Computed values

## MgO, Mg-site Nb (Nb_Mg), x_Nb = 3.7%
HSE06 results
length of lattice vector a: 4.222 Å
average nearest-neighbor distance at the 6-coordinate dopant site: 2.212 Å
relative change in mean atomic volume: 1.492 %

## Sr4N2HBr in R-3m, C substituting for N, 1 in 8
r2SCAN+D4 results
total spin magnetic moment of the cell: 1 μB
maximum atom-resolved spin moment: 0.644 μB